Simulation summary

DD-PBE0 gives interstitial Cl in amorphous Ga-Zn oxide (Ga:Zn = 2:1) (at a site where it rests at charge -1 as a chloride ion, with Cl bonded to Zn at 2.25 Å, Ga at 2.55 Å, Fermi level at the conduction band minimum, against ½Cl2) (remark: a learned potential made the glass; not checked against measurements; one site in one model; includes a lasting rearrangement of the glass) a charged-state formation energy (q = -1) of -1.85 eV.
optB88-vdW//rev-vdW-DF2 predicts that CH2C(CH)NH adsorbed on Al/Cu-terminated θ-CuAl2 (101) slab (remark: the same calculation in rev-vdW-DF2 missed its lab check; a pose that displaces a surface atom is lower) has a formation energy (gas-phase references: CH4, NH3, H2) of 3.25 eV.
HISS gives an O vacancy near the interface of amorphous ZrO2 on amorphous Al2O3 (5.2 Å into the amorphous Al2O3 from interface 1, at a site bonded to 3 Al, Fermi level at the VBM of amorphous ZrO2, against O2 molecules) (remark: one site in one model; not checked against measurements) a ΔH_f (q = +1) of 4.18 eV and a ΔH_f (q = 0) of 7.15 eV.
RPBE//rev-vdW-DF2 predicts that CH2CCHC adsorbed on Ir(111) precovered with 3.9 C per nm² (1.03 nm² cell) (remark: the same calculation in rev-vdW-DF2 missed its lab check on clean surfaces; the search may have missed a lower arrangement of the layer) has a formation energy with CH4(g) and H2(g) as reference states of 5.96 eV and an E_ads − E_ads(clean surface), positive if weaker of 0.91 eV.
rev-vdW-DF2 predicts that SiH3SiH2* on Ru(10-15) at an acac precoverage of 1.8 nm⁻² (1.69 nm² cell, acac: acetylacetonate) (remark: this method missed its lab check on clean surfaces; an adsorbate has partly split; an adsorbed state may be short-lived) has a formation energy with SiH4(g) and H2(g) as reference states of -4.36 eV.
HSE06 hybrid DFT gives interstitial O near the interface of SiO2 on GaN(1-100) (0.5 Å into the amorphous SiO2 from interface 1, bonded to 2 Si at charge 0, Fermi level at the VBM of GaN, against O2 molecules) (remark: one site in one model; the defect moves or rebonds away from this site; not checked against measurements) a ΔH_f (q = 0) of -1.37 eV.
HISS predicts that C at an interstitial site near the interface between (11-20)-oriented 4H-SiC and its SiO2 overlayer (4.6 Å into the amorphous SiO2 from interface 2, bonded to 1 O + 1 Si at charge +2, bonded to 1 O + 2 Si at charge -2, Fermi level at the VBM of 4H-SiC, against graphite) (remark: one site in one model; not converged with the cell's size; not checked against measurements) has a ΔH_f (q = -1) of 7.59 eV and a ΔH_f (q = -2) of 11.79 eV.
HSE06 hybrid DFT gives O interstitial near the amorphous HfO2/amorphous In2O3 interface (0.3 Å into amorphous HfO2 from interface 2, bonded to 1 Hf + 2 O at charge +2 and to 3 Hf at charge -2, E_F at the VBM of amorphous In2O3, relative to O2 molecules) (remark: one site in one model; includes a wider rearrangement of the stack; its depth differs with its charge; not checked against measurements) a ΔH_f (q = -2) of 4.23 eV.
HISS gives an O vacancy in the interfacial region of orthorhombic HfO2(100) on amorphous Al2O3 (5.1 Å into the amorphous Al2O3 from interface 2, at a site bonded to 3 Al, Fermi level at the VBM of orthorhombic HfO2, against O2 molecules) (remark: one site in one model; not checked against measurements) a ΔH_f (q = +1) of 2.91 eV and a ΔH_f (q = 0) of 6.90 eV.
rev-vdW-DF2 gives RuCl(CO)3 adsorbed on the Al/Ru termination of RuAl(110) (remark: this method missed its lab check) a formation energy relative to Ru(s), CH4(g), H2O(g), HCl(g) and H2(g) of 1.79 eV.
rev-vdW-DF2 predicts that adsorbed SiH2N(CH3)2 on the Mo–Si-terminated t-MoSi2(110) surface (t = tetragonal) (remark: this method missed its lab check) has a formation energy ΔE_f with respect to gaseous CH4, NH3, SiH4 and H2 of 0.00 eV.
r²SCAN+rVV10//rev-vdW-DF2 gives (CH3)3CN-precovered Mo(110) (2.9 (CH3)3CN per nm²) with adsorbed OH (supercell area of 1.75 nm²) (remark: the same calculation in rev-vdW-DF2 missed its lab check on clean surfaces) a formation energy with H2O(g) and H2(g) as reference states of -1.47 eV.
r2SCAN meta-GGA gives a near-interface nitrogen interstitial in SiO2/Si(001) model 2 (1.3 Å inside the Si at interface 1, bonds to 3 Si in the +1 charge state and to 3 Si in the -1 charge state, Fermi level at Si VBM, against molecular N2) (remark: one site in one model; not checked against measurements) a ΔH_f (q = +1) of -0.73 eV.
HSE06 hybrid DFT gives N_O point defect close to the interface of amorphous Al2O3 on amorphous InGaZnO4 (6.6 Å into the amorphous InGaZnO4 from interface 2, at a site bonded to 2 Ga + 1 In + 1 Zn, Fermi level at the VBM of amorphous InGaZnO4, against N2 molecules and O2 molecules) (remark: one site in one model; not checked against measurements) a ΔH_f (q = 0) of 4.83 eV.
optB88-vdW//rev-vdW-DF2 predicts that nitrogen atom adsorbed on Al/Co-terminated CoAl (110) at an Al(CH3) precoverage of 6.6 per nm² (supercell area of 0.91 nm²) (remark: the same calculation in rev-vdW-DF2 missed its lab check on clean surfaces) has a formation energy with NH3(g) and H2(g) as reference states of 0.89 eV and an E_ads − E_ads(clean surface), positive if weaker of 0.87 eV.
HISS predicts that O_i close to the Si(001)–HfO2 boundary (7.1 Å into the amorphous HfO2 from interface 2, the lower (001) face of Si against HfO2, bonded to 2 Hf + 1 O at charge 0, bonded to 3 Hf at charge -2, Fermi level at the VBM of Si, against O2 molecules) (remark: one site in one model; not checked against measurements) has a ΔH_f (q = 0) of 1.10 eV.
r2SCAN meta-GGA predicts that a Si vacancy near the interface of ZrO2/SiO2 on Si(001) (1.7 Å into the Si from interface 1, the upper (001) face of Si against SiO2, at a site bonded to 4 Si, Fermi level at the VBM of Si, against Si) (remark: one site in one model; a nearby site is lower; a lower state of another sort isn't counted; the defect moves or rebonds away from this site; includes a wider rearrangement of the stack; not checked against measurements) has a ΔH_f (q = +1) of 3.34 eV.
HSE06 hybrid DFT gives an O atom in an interstitial position near the boundary between monoclinic HfO2(001) and amorphous SiO2 (2.1 Å into the monoclinic HfO2 from interface 1, bonded to 1 O at charge +2, bonded to 1 Hf + 2 Si at charge -2, Fermi level at the VBM of monoclinic HfO2, against O2 molecules) (remark: one site in one model; not checked against measurements) a ΔH_f (q = -1) of 3.40 eV.
HSE06 hybrid DFT gives interstitial O in amorphous In-Ga oxide (In:Ga = 1:5) (at a site where it rests at charge 0 as a peroxide ion, with O bonded to Ga at 1.87 Å, Ga at 2.12 Å, and O bonded to Ga at 1.89 Å, Fermi level at the conduction band minimum, against ½O2) (remark: a learned potential made the glass; not checked against measurements, and a related check on crystals missed; a single hole may be bound too weakly; one site in one model; includes a lasting rearrangement of the glass) a charged-state formation energy (q = -1) of -0.08 eV.
r2SCAN meta-GGA gives a-In-Ga-Zn-O (In:Ga:Zn = 5:1:3) containing an Cl_i defect (at a site where it relaxes in charge state -1 to a chloride ion with Cl–In bond lengths of 2.75, 2.77 and 2.81 Å, Fermi level at the CBM, relative to ½Cl2) (remark: a learned potential made the glass; not checked against measurements; one site in one model; includes a lasting rearrangement of the glass) a charged-state formation energy (q = -1) of -1.35 eV.
RPBE//rev-vdW-DF2 gives SiH3SiH2 on PF3-covered, Si-terminated CoSi2(111) (PF3 coverage 1.8 nm⁻²) (supercell area of 1.12 nm²) (remark: the same calculation in rev-vdW-DF2 missed its lab check on clean surfaces; an adsorbed state may be short-lived) a formation energy with SiH4(g) and H2(g) as reference states of -0.17 eV.
r²SCAN+rVV10//rev-vdW-DF2 predicts that CH3C adsorbed on Al-terminated NiAl(100) (remark: the same calculation in rev-vdW-DF2 missed its lab check; some starts fell apart, so it may be short-lived) has a formation energy with CH4(g) and H2(g) as reference states of 1.60 eV.
HSE06 hybrid DFT gives a Si vacancy near the HfSiO4/Si(001) interface (1.8 Å from interface 1 into the Si, upper (001) Si face in contact with HfSiO4, 4×Si bonds at the site, E_F at Si valence-band top, chemical potential from Si) (remark: one site in one model; a nearby site is lower; a lower state of another sort isn't counted; the defect moves or rebonds away from this site; its rebonding leaves an atom further out short of a bond; not converged with the cell's size; not checked against measurements) a ΔH_f (q = -1) of 3.84 eV.
RPBE//rev-vdW-DF2 predicts that CHCCHCHCHC adsorbed on the N/Ti termination of TiN(100) (remark: the same calculation in rev-vdW-DF2 missed its lab check) has a formation energy with CH4(g) and H2(g) as reference states of 11.13 eV.